1. surface reaction (CH<sub>3</sub>)<sub>3</sub>CNH<sub>2</sub>_ads → CH<sub>3</sub>C(CH<sub>2</sub>)(CH<sub>3</sub>)NH<sub>2</sub>_ads + H_ads on Ru(0001) with 11.8 × 10¹⁴ cm⁻² of preadsorbed F, supercell area of 1.02 nm²: rev-vdW-DF2 (remark: the barrier may be too high, as the path starts above the reactants' lowest state) length of the breaking C-H bond in the transition state 1.84 angstrom, imaginary frequency of the transition state (magnitude, rigid slab) 144 cm⁻¹, Bader charge on the adsorbate in the transition state (net) 0.29 e, ZPE difference between transition state and initial state -0.15 eV
2. gaseous AuMe2, name: dimethylgold: binary-encounter-Bethe (BEB) theory on Hartree-Fock orbitals with an ωB97M-V threshold (remark: not checked against measurements) total ionisation cross section σ<sub>ion</sub> for 10 eV electrons 0.250 Å²
3. N vacancy with added O near the interface of SiO<sub>2</sub> on the polar faces of Al<sub>0.25</sub>Ga<sub>0.75</sub>N, in the Al<sub>0.25</sub>Ga<sub>0.75</sub>N layer, 1.3 Å from its metal-polar (0001) boundary with SiO<sub>2</sub> (interface 1): HSE06 (remark: one site in one model) net spin magnetic moment in charge state +1 0.00 μB, shortest bond distance from the O atom, to a neighbouring Al, charge state +1 1.908 angstrom, IAO partial charge on O (charge state +1) -0.75 e
4. non-crystalline In-Ga oxide of metal composition In:Ga = 1:1, In atom (bonded to 5 O; 3.40 Å from the defect) at an O vacancy (charge 0; the missing O was bonded to 2 In and 2 Ga; nearest metals In at 2.0 Å, Ga at 2.0 Å, Ga at 2.4 Å, In at 2.9 Å and In at 3.4 Å): r2SCAN (remark: such values missed their lab check, which had only other elements; a learned potential made the glass) ¹¹⁵In NQCC (C_Q) -106 MHz, EFG asymmetry parameter η 0.86
5. silicon (110) passivated with hydrogen except at the sites involved, reaction SnH3* + H* → SnH2* + H2(g) (elimination from an adsorbed fragment; the group's H leaves with the other site's H) at two bonded surface atoms (Si-SnH3 and Si-H), cell area 1.25 nm²: HSE06-D3(BJ)//r2SCAN+rVV10 (remark: its k-points omit Γ, so the gap may be too wide; the path's product lies well above the lowest) calculated post-reaction bandgap of the thin slab with surface states included and any volatile product desorbed 1.26 eV, energy of the slab's highest occupied state with respect to vacuum after reaction and desorption of any gaseous byproduct -4.87 eV, energy of the slab's lowest unoccupied state relative to the vacuum level after reaction and removal of any gas-phase product -3.61 eV
6. baddeleyite (zirconium dioxide), gallium replacing zirconium, charge 0, spin 1/2, about C1 symmetry, nucleus: Zr with 7 O at 2.05 to 2.29 Å, 2.29 Å from the atom with the most spin: HSE06 (remark: a lower, rearranged state exists; the isotropic part lacks core polarization) axial hyperfine parameter b of ⁹¹Zr (defined by A∥ = a + 2b) 0.58 MHz
7. α-cristobalite SiO2(101) with 4.9 single silanols per nm², band of the antisymmetric C-H stretch of CH3 bonded to O (6 modes per cell) at the reacting site before the step O-Hf(OMe)3* → O-HfH(OMe)2* + H2C=O (earlier: Hf(OMe)4 monomer binds at O-H and loses OMe as MeOH), 1.6 nm² cell: r2SCAN+rVV10 d<sub>avg</sub> of the bonds involved in the stretching mode 1.095 angstrom, Cartesian IFC between the bonded atoms in the bond direction 29.2 eV/Å²
8. reaction Cu(Me-amd)* → Cu* + Me-amd* on Al/Cu-terminated θ-CuAl2(101), Me-amd: N,N'-dimethylacetamidinate: RPBE//rev-vdW-DF2 E<sub>TS</sub> − E<sub>IS</sub>, with the adsorbed reactant as initial state 0.47 eV, TS energy vs. gas-phase reactant -2.95 eV
9. cadmium telluride (CdTe), lithium replacing cadmium: HSE06 (remark: not checked against measurements) most positive stable charge state 0.00 e, lowest value of q among the stable charge states -1 e
10. reaction Ni(CH2CHCH2)(Cp)* → Ni(CH2CHCH)(Cp)* + H* on Ni/Si-terminated NiSi(111) precovered with 1.7 CH2CHCH2 per nm², supercell area of 1.16 nm²: RPBE//rev-vdW-DF2 (remark: the clean surface was searched harder than the layer; it binds differently on the clean surface) transition-state destabilization relative to the clean surface, both energies referenced to the gas (positive = less stable) 0.07 eV
11. reaction NiCp(NO)(g) + 2 Al(CH3)3(g) + H2(g) → NiAl(s) + AlCp(g) + CO(g) + 1/2 N2(g) + 5 CH4(g): RPBE//rev-vdW-DF2 (remark: this method missed its lab check, putting depositions too far uphill) electronic reaction energy ΔE<sub>r</sub> -4.33 eV, Gibbs free energy of reaction at 200 °C and 1 bar partial pressure of each gas -5.91 eV, Gibbs free energy of reaction at 300 °C and 1 bar partial pressure of each gas -6.26 eV, Gibbs free energy of reaction at 400 °C and 1 bar partial pressure of each gas -6.58 eV
12. the reaction Ir(acac)(CO)2* → Ir(CO)2* + acac* on Ir(111) precovered with 7.4 O per nm², 1.61 nm² cell, acac: acetylacetonate: optB88-vdW//rev-vdW-DF2 (remark: the same calculation in rev-vdW-DF2 missed its lab check on clean surfaces' barriers; the barrier may be far too high, as the path may not begin at the reactant's lowest pose; DFT didn't follow the whole path) E<sub>TS</sub> − E<sub>IS</sub>, with the adsorbed reactant as initial state 1.53 eV, TS energy vs. gas-phase reactant -0.33 eV, transition-state destabilization relative to the clean surface, both energies referenced to the gas (positive = less stable) 1.45 eV
13. a shorted capacitor of polar (Pca21) Hf0.5Zr0.5O2 (001) between Mo(110) electrodes, 8 cation planes thick, ordered alloy, bcc Mo strained to fit the film, abrupt single-domain model, polarization counted from cubic fluorite, with 1/2 O removed and 1/2 F added for each outermost cation at its top interface, at the top electrode: PBEsol on r2SCAN+rVV10 geometries (remark: the same calculation in r2SCAN+rVV10 missed its lab check; includes any change in the interface's bonding) electron barrier with polarization pointing away from the electrode minus that with it pointing toward the electrode -0.12 eV
14. SiH3N(CH3)2 adsorbed on Si-terminated Mo3Si(110) precovered with 16.3 O per nm², 1.35 nm² cell: rev-vdW-DF2 (remark: this method missed its lab check on clean surfaces; the surface itself rearranges; the layer rearranges into a lower form than its reference; it may split as it lands; the search may have missed a lower arrangement of the layer; may include a further rebuilding of the surface; it binds differently on the clean surface) coverage-induced change in adsorption energy from the clean surface (positive if weaker) 0.04 eV
15. fluorinated β-Ga<sub>2</sub>O<sub>3</sub>(010), θ(F) = 11.6 nm⁻², ligand transfer F* + B(CH3)3 → CH3* + BF(CH3)2, which hands CH3 to a top Ga atom (originally bonded to 3 F and 2 O), 1.37 nm² supercell: transition-state theory on r2SCAN+rVV10 (remark: this method missed its lab check on barriers; the surface is metastable, as it has a lower form) log10 k (k in s⁻¹) at 150 °C, starting from the adsorbed state 8.2, log10 k (k in s⁻¹) at 250 °C, starting from the adsorbed state 8.9, log10 k (k in s⁻¹) at 350 °C, starting from the adsorbed state 9.5
16. amorphous In-Zn oxide (In:Zn = 1:2), O atom (neighbours Zn at 1.90 Å (which has 4 O), Zn at 1.91 Å (4 O), Zn at 1.92 Å (4 O); 2.16 Å from the defect) at an O vacancy (charge 0; the missing O was bonded to 2 In and 2 Zn; nearest metals Zn at 2.1 Å, Zn at 2.2 Å, In at 2.3 Å, In at 2.6 Å and Zn at 3.3 Å), 1 eV broadening, energy scale calibrated to ZnO's measured peak: LAK with a full core hole on r2SCAN geometries (remark: not checked against measurements; a learned potential made the glass) O K-edge XAS peak cross-section (1st of 3 peaks) 0.77 Mb, maximum cross-section σ<sub>max</sub> of O K-edge absorption peak 2 of 3 0.71 Mb, O K-edge absorption cross section at the 3rd of 3 peaks 0.61 Mb
17. gas-phase protolysis Ti(N(CH3)2)3Cp + HI → Ti(N(CH3)2)3I + CpH: ωB97M-V//ωB97X-D3(BJ) (remark: this method missed its lab check on transition metals' reaction enthalpies) enthalpy of reaction at 298 K -46.2 kJ mol⁻¹, reaction Gibbs free energy (T = 100 °C, p = 1 bar) -58.8 kJ mol⁻¹, reaction Gibbs free energy (T = 200 °C, p = 1 bar) -61.7 kJ mol⁻¹, reaction Gibbs free energy (T = 300 °C, p = 1 bar) -64.3 kJ mol⁻¹, reaction Gibbs free energy (T = 400 °C, p = 1 bar) -66.8 kJ mol⁻¹
18. rhombohedral bismuth telluride (R-3m, #166), gold replacing bismuth: r2SCAN+rVV10 (remark: this charge state isn't settled) net atomic charge of Au from Bader analysis, defect charge state +2 -0.17 e, net atomic charge of Au from Bader analysis, defect charge state 0 -0.16 e, net atomic charge of Au from Bader analysis, defect charge state -2 -0.26 e
19. non-crystalline In-Zn oxide of metal composition In:Zn = 5:1, In atom (bonded to 5 O; 3.90 Å from the defect) at an O vacancy holding two H (charge 0; as two H on metals; the missing O was bonded to 3 In; nearest metals In at 2.0 Å, In at 2.1 Å, In at 2.2 Å, In at 3.3 Å and Zn at 3.3 Å): LAK on r2SCAN geometries (remark: such values missed their lab check, which had only other elements; a learned potential made the glass) ¹¹⁵In NQCC (C_Q) 237 MHz
20. reaction Rh(EtCp)(chd)(g) + 7/2 N2H4(g) → Rh(s) + C6H6(g) + 7 HCN(g) + 9 H2(g), chd: 1,3-cyclohexadiene: ωB97M-V with measured sublimation enthalpies (remark: this method missed its lab check) change in enthalpy on reaction, ΔH, at 298 K 5.64 eV
21. acid dissociation [Pt(C<sub>2</sub>H<sub>4</sub>NO<sub>2</sub>)(H<sub>2</sub>O)<sub>2</sub>]⁺ ⇌ [Pt(C<sub>2</sub>H<sub>4</sub>NO<sub>2</sub>)(OH)(H<sub>2</sub>O)] + H⁺ in water, ligand, in any protonation state: glycinate: r2SCAN-D4/SMD//B3LYP-D4 with no outer waters and a literature proton hydration energy (remark: the same calculation in ωB97M-V/SMD missed its lab check; the method's mean absolute error on like measurements is 4.0 log units) pKa (25 °C) 2.6
22. amorphous oxide with a metal composition of In:Ga:Zn = 1:1:4, Ga atom (with a share of the trapped electrons; neighbours O at 1.93, 2.01, 2.01 and 2.08 Å; nearest metal Ga at 2.65 Å; 1.6 Å from the defect) at an O vacancy (charge 0; the missing O was bonded to 2 Ga and 2 Zn; nearest metals Ga at 1.5 Å, Ga at 1.6 Å, Zn at 2.5 Å, Zn at 2.8 Å and Zn at 3.3 Å): LAK ΔSCF on r2SCAN geometries (remark: not checked against measurements; a learned potential made the glass; includes a lasting rearrangement of the glass) Ga 2p BE shift vs. mean Ga BE of the defect-free film -0.14 eV
23. InP(110), clean surface, band of the antisymmetric C-H stretch of CH3 bonded to Si (6 modes per cell) at the reacting site after the step SiMe3(NMe2) → SiMe3* + NMe2*, 1.5 nm² surface cell: rev-vdW-DF2 (remark: not checked against measurements; the product may have lower forms) IR intensity per cell with the field normal to the surface 13 km/mol
24. HfO2 (Pca21), Sr on Hf's site, charge -1, spin 1/2, about C1 symmetry, nucleus: O with 1 O at 2.07 Å and 4 Hf at 2.18 to 2.32 Å, 2.07 Å from the atom with the most spin: HSE06 (remark: this charge is never the stable one; the electron may be partly the host's own) isotropic part of the ¹⁷O hyperfine tensor -75.6 MHz, electron–nuclear dipolar coupling constant T for ¹⁷O (A∥ = A<sub>iso</sub> + 2T) -58.5 MHz, ¹⁷O nuclear quadrupole coupling e²Qq/h -5.46 MHz, EFG asymmetry parameter η 0.30, N↑ − N↓ in the atom's Voronoi cell 0.353 electrons, local s-channel spin population (PAW-sphere projection) 0.011 electrons